Compound, Case, Functional, Remark, Result
"Si(100)-(2×1), with one H on each dimer atom", "etch step (*Ge)(*Si)(*SiH)SiF + HF(g) + H2O(g) → (*Ge)(*SiH)SiF2 + *SiH + H2O(g) (HF breaking the Si-Si back bond, with H2O as the proton's relay; Ge in place of one of the site's Si neighbours), 1.18 nm² cell", r²SCAN+rVV10, the saddle covers only a later part of the step, "ZPVE correction to the activation barrier from the adsorbed state -0.07 eV; zero-point energy correction to the transition-state energy, relative to the separated reactants 0.10 eV"
α-cristobalite SiO2(101) surface with a single-silanol density of 4.9 nm⁻², "reaction O-H* + B(OEt)3 → O-B(OEt)2* + EtOH (first ligand exchange), 1.63 nm² slab cell", r²SCAN+rVV10, -, difference in zero-point energy between the transition state and the adsorbed state -0.11 eV; zero-point energy correction to the transition-state energy relative to the separated reactants -0.13 eV; zero-point vibrational contribution to ΔE_ads in the pre-reaction state -0.02 eV; zero-point vibrational energy (ZPVE) correction to the reaction energy between separated reactants and separated products -0.02 eV
"H-covered Si(001)-2×1, with one Ge atom just under the site", "reaction Si2H6(g) + H* → SiH3* + SiH4(g) (exchange with a surface group; the molecule's Si atom gives one of its own H atoms to the leaving group, and takes the surface's) at a surface Si atom, 2.36 nm² slab cell", r²SCAN+rVV10, -, difference in zero-point energy between the transition state and the adsorbed state -0.04 eV; zero-point energy correction to the transition-state energy relative to the separated reactants 0.00 eV; zero-point vibrational contribution to ΔE_ads in the pre-reaction state 0.04 eV; zero-point vibrational energy (ZPVE) correction to the reaction energy between separated reactants and separated products -0.01 eV